Crystal & Case & Theory & Remark & E_B(Co 2p3/2) (E_F = 0, calibrated to one experimental line) [eV] \\
\hline
pristine Co(0001) & surface Co atom (bonded to 9 Co, and to N of the adsorbate; 0.2 Å above the adsorbate-free surface's top heavy atom; one of 2 alike) beside the adsorbed product of the step SiMe3* → SiMe2* + Me* (earlier: SiMe3(NMe2) dissociates at its bond to NMe2), areal coverage of 1.19 per square nanometer & r2SCAN ΔSCF on r2SCAN+rVV10 geometries & its lab check passed, but had no case like this; its calibration, in a metal, may not carry over; the product may have lower forms; about the mean of a spin-split line & 778.38 \\
clean Si-Co-Si trilayer-terminated CoSi2(111) & surface Co atom (bonded to 7 Si, and to Se of the adsorbate; 0.4 Å below the adsorbate-free surface's top heavy atom) beside intact adsorbed H2Se, areal coverage of 0.91 per square nanometer & r2SCAN ΔSCF on r2SCAN+rVV10 geometries & its lab check passed, but had no case like this; its calibration, in a metal, may not carry over; at best metastable, as a reacted form is lower & 778.35 \\